According to r2SCAN+rVV10, amorphous Hf91Sc9 oxynitride with 7% N (remark: a learned potential made the glass) has a high-frequency dielectric constant of 4.62 and a static relative permittivity of 20.7.

According to r2SCAN+rVV10, SiBON glass (29.8 at.% Si, 7.5 at.% B, 46.4 at.% O and 16.3 at.% N) (remark: a learned potential made the glass; the cells have voids) has a high-frequency dielectric constant of 2.50 and a static relative permittivity of 4.44.

At the r2SCAN+rVV10 level, hafnium tantalum zirconium oxide glass (Hf0.65Ta0.25Zr0.1O2.125) (remark: a learned potential made the glass) shows a high-frequency dielectric constant of 4.49 and a static relative permittivity of 20.9.

At the r2SCAN+rVV10 level, IGO glass (In:Ga = 78:22) (remark: a learned potential made the glass) shows a high-frequency dielectric constant of 4.35 and a static relative permittivity of 16.3.

According to r2SCAN+rVV10, As-Se-Ge glass (36 at.% Se and 20 at.% Ge, balance As) (remark: a learned potential made the glass) has a high-frequency dielectric constant of 10.4 and a static relative permittivity of 15.8.

According to r2SCAN+rVV10, hafnium aluminum silicon zirconium oxide glass (Hf0.62Al0.22Si0.08Zr0.08O1.89) (remark: a learned potential made the glass) has a high-frequency dielectric constant of 3.86 and a static relative permittivity of 15.8.

According to r2SCAN+rVV10, niobium lead tellurium oxide glass (Nb0.26Pb0.16Te0.58O1.97) (remark: a learned potential made the glass) has a high-frequency dielectric constant of 4.50 and a static relative permittivity of 27.2.

At the r2SCAN+rVV10 level, indium germanium silicon zinc oxide glass (In0.51Ge0.22Si0.14Zn0.13O1.615) (remark: a learned potential made the glass) shows a high-frequency dielectric constant of 3.69 and a static relative permittivity of 12.0.

According to r2SCAN+rVV10, amorphous Si88Ti7Al5 oxide (remark: a learned potential made the glass) has a high-frequency dielectric constant of 2.29 and a static relative permittivity of 4.36.

According to r2SCAN+rVV10, Hf-Ti-Te-O glass (cation ratio Hf:Ti:Te = 18:7:75) (remark: a learned potential made the glass) has a high-frequency dielectric constant of 4.44 and a static relative permittivity of 21.1.

At the r2SCAN+rVV10 level, AlSiHfZrON glass (15.7 at.% Al, 12.5 at.% Si, 8.5 at.% Hf, 3.6 at.% Zr, 33.4 at.% O and 26.3 at.% N) (remark: a learned potential made the glass) shows a high-frequency dielectric constant of 4.08 and a static relative permittivity of 12.0.

At the r2SCAN+rVV10 level, silicon lanthanum magnesium oxide glass (Si0.55La0.36Mg0.09O1.73) (remark: a learned potential made the glass) shows a high-frequency dielectric constant of 3.02 and a static relative permittivity of 12.1.

At the r2SCAN+rVV10 level, strontium aluminum silicon oxide glass (Sr0.37Al0.33Si0.3O1.465) (remark: a learned potential made the glass) shows a high-frequency dielectric constant of 2.64 and a static relative permittivity of 8.44.

According to r2SCAN+rVV10, SiAlON glass (22 at.% Si, 15.9 at.% Al, 51 at.% O and 11.2 at.% N) (remark: a learned potential made the glass) has a high-frequency dielectric constant of 2.73 and a static relative permittivity of 6.33.

According to r2SCAN+rVV10, silicon aluminum oxide glass (Si0.63Al0.37O1.815) (remark: a learned potential made the glass) has a high-frequency dielectric constant of 2.25 and a static relative permittivity of 4.68.

At the r2SCAN+rVV10 level, amorphous Zr60W40 oxide (remark: a learned potential made the glass) shows a high-frequency dielectric constant of 4.21 and a static relative permittivity of 17.8.

According to r2SCAN+rVV10, HfYON glass (24.8 at.% Hf, 15.2 at.% Y, 35.4 at.% O and 24.6 at.% N) (remark: a learned potential made the glass) has a high-frequency dielectric constant of 5.25 and a static relative permittivity of 21.9.

According to r2SCAN+rVV10, amorphous Si72Al28 oxide (remark: a learned potential made the glass) has a high-frequency dielectric constant of 2.27 and a static relative permittivity of 4.72.

At the r2SCAN+rVV10 level, SiZrON glass (35.6 at.% Si, 1.9 at.% Zr, 37.5 at.% O and 25 at.% N) (remark: a learned potential made the glass; the cells have voids) shows a high-frequency dielectric constant of 2.98 and a static relative permittivity of 6.05.

At the r2SCAN+rVV10 level, lead niobium zirconium bismuth oxide glass (Pb0.45Nb0.27Zr0.2Bi0.08O1.645) (remark: a learned potential made the glass; the cells have voids) shows a high-frequency dielectric constant of 4.65 and a static relative permittivity of 24.1.

According to r2SCAN+rVV10, amorphous As29Sb20Te51 (remark: a learned potential made the glass) has a high-frequency dielectric constant of 18.1 and a static relative permittivity of 35.9.

According to r2SCAN+rVV10, indium tin silicon oxide glass (In0.49Sn0.37Si0.14O1.755) (remark: a learned potential made the glass) has a high-frequency dielectric constant of 4.01 and a static relative permittivity of 13.8.

At the r2SCAN+rVV10 level, aluminum barium oxide glass (Al0.6Ba0.4O1.3) (remark: a learned potential made the glass) shows a high-frequency dielectric constant of 2.98 and a static relative permittivity of 12.6.

At the r2SCAN+rVV10 level, amorphous As30Ge20Sb20Te30 (remark: a learned potential made the glass) shows a high-frequency dielectric constant of 20.5 and a static relative permittivity of 36.1.